Compound & Method & Remark & Result & observed \\
\hline
Os on SiGe(110) & r²SCAN with HSE06 band edges & - & n-type Schottky barrier height 0.538 eV; p-type Schottky barrier height 0.496 eV & - \\
W on BAs(110) & r²SCAN with HSE06 band edges & this method failed a lab check: a barrier's change between two contacts on one III–V crystal; this method failed a lab check: a barrier's change between two nitrides or other such compounds on Si or Ge & n-type Schottky barrier height 1.33 eV; p-type Schottky barrier height 0.434 eV & - \\
film of Fm-3m Ag(111) on Fm-3m Rb2S(111) & r²SCAN+rVV10 with HSE06 band edges & this method failed a lab check: a barrier's change between two metals on one substrate & n-type Schottky barrier height 2.19 eV; p-type Schottky barrier height 0.767 eV & - \\
film of P4/mbm Hf3Si2(100) on I-42m Cu2CdSiTe4(110) & r²SCAN+rVV10 with HSE06 band edges & this method failed a lab check: a barrier's change between two metals on one substrate & n-type Schottky barrier height 0.650 eV; p-type Schottky barrier height 0.490 eV & - \\
film of P63/mmc C(0001) on P42/n Ag4SiO4(101) & r²SCAN+rVV10 with HSE06 band edges & this method failed a lab check: a barrier's change between two metals on one substrate & n-type Schottky barrier height 0.904 eV; p-type Schottky barrier height 0.894 eV & - \\
film of Fm-3m TaC(100) on I-42d MgSiAs2(110) & r²SCAN+rVV10 with HSE06 band edges & this method failed a lab check: a barrier's change between two metals on one substrate & n-type Schottky barrier height 1.23 eV; p-type Schottky barrier height 0.529 eV & - \\
Hf-terminated SrHfO3(101) covered by Os(0001) & r²SCAN+rVV10 with HSE06 band edges & - & n-type Schottky barrier height 2.79 eV & - \\
Si(001)/CoSi2 interface & r²SCAN with HSE06 band edges & this method failed a lab check: a barrier's change between two nitrides or other such compounds on Si or Ge & n-type Schottky barrier height 0.614 eV; p-type Schottky barrier height 0.505 eV & CoSi2 on Si: Schottky barrier for electrons = 0.64 eV (film, n-type Si, epitaxial CoSi2), Schottky barrier for holes = 0.45 eV ((111) face, p-type, type B 1x1 interface) \\
P6/mmm YB2(10-11) on P21/c SrBiO3(010) & r²SCAN+rVV10 with HSE06 band edges & this method failed a lab check: a barrier's change between two metals on one substrate & n-type Schottky barrier height -0.308 eV; p-type Schottky barrier height 1.40 eV & - \\
film of P-62m TaN(10-10) on R3m BaTiO3(11-20) & r²SCAN+rVV10 with HSE06 band edges & this method failed a lab check: a barrier's change between two metals on one substrate & n-type Schottky barrier height 0.248 eV; p-type Schottky barrier height 3.42 eV & - \\
Cmcm TiSi2(021) on Pnma YAlO3(100), fit 2 & r²SCAN+rVV10 with HSE06 band edges & this method failed a lab check: a barrier's change between two metals on one substrate & n-type Schottky barrier height 2.92 eV; p-type Schottky barrier height 4.43 eV & - \\
Pm-3n V3Sb(100) on Pna21 BeSiN2(010) & r²SCAN+rVV10 with HSE06 band edges & this method failed a lab check: a barrier's change between two metals on one substrate & n-type Schottky barrier height 3.35 eV; p-type Schottky barrier height 3.15 eV & - \\
P63/mmc NiAs(10-10) on Fddd RuGa2(111) & r²SCAN+rVV10 with HSE06 band edges & this method failed a lab check: a barrier's change between two metals on one substrate & n-type Schottky barrier height 0.900 eV; p-type Schottky barrier height -0.310 eV & - \\
film of C2/m Pt3Si(10-1) on Ia-3 La2O3(110) & r²SCAN+rVV10 with HSE06 band edges & this method failed a lab check: a barrier's change between two metals on one substrate & n-type Schottky barrier height 2.19 eV; p-type Schottky barrier height 2.72 eV & - \\
film of Pm-3m ScAl3(110) on P61 In2Se3(10-10) & r²SCAN+rVV10 with HSE06 band edges & this method failed a lab check: a barrier's change between two metals on one substrate & n-type Schottky barrier height 0.187 eV; p-type Schottky barrier height 1.68 eV & - \\
P63/mmc C(0001) on C2/m MgV2O6(001) & r²SCAN+rVV10 with HSE06 band edges & this method failed a lab check: a barrier's change between two metals on one substrate & n-type Schottky barrier height 0.661 eV; p-type Schottky barrier height 3.32 eV & - \\
film of R32 Ni3Se2(10-11) on Pna21 CdP2(100) & r²SCAN+rVV10 with HSE06 band edges & this method failed a lab check: a barrier's change between two metals on one substrate & n-type Schottky barrier height 1.27 eV; p-type Schottky barrier height 0.845 eV & - \\
film of I4/mmm In(001) on Pmc21 InGaN2(010) [wurtzite (10-10)] & r²SCAN+rVV10 with HSE06 band edges & this method failed a lab check: a barrier's change between two metals on one substrate & n-type Schottky barrier height 0.0565 eV; p-type Schottky barrier height 1.54 eV & - \\
P63/mmc Ru(0001) on P-3m1 Hf2N2S(0001) & r²SCAN+rVV10 with HSE06 band edges & this method failed a lab check: a barrier's change between two metals on one substrate & n-type Schottky barrier height 0.0353 eV; p-type Schottky barrier height 1.71 eV & - \\
Ir(111) on Na2O(110) (antifluorite structure) & r²SCAN+rVV10 with HSE06 band edges & - & n-type Schottky barrier height 1.18 eV & - \\
film of P-3m1 Ni2In3(10-10) on P63mc AlN(10-10) & r²SCAN+rVV10 with HSE06 band edges & this method failed a lab check: a barrier's change between two metals on one substrate & n-type Schottky barrier height 3.08 eV; p-type Schottky barrier height 2.56 eV & - \\
film of Fm-3m YSb(100) on Immm RbO(001) & r²SCAN+rVV10 with HSE06 band edges & this method failed a lab check: a barrier's change between two metals on one substrate & n-type Schottky barrier height 2.66 eV; p-type Schottky barrier height 0.838 eV & - \\
monolayer α-In2Se3 (octahedral In down) on Ru(0001) & r²SCAN+rVV10 with HSE06 band edges & the sheet didn't stay whole; this method failed a lab check: a barrier's change between two contacts, against spectra & n-type Schottky barrier height -0.319 eV; p-type Schottky barrier height 1.86 eV & - \\
PdTe2 contact to PtTe2 monolayer & r²SCAN+rVV10 with HSE06 band edges & this method failed a lab check: a barrier's change between two contacts, against spectra & n-type Schottky barrier height 0.661 eV; p-type Schottky barrier height -0.00948 eV & - \\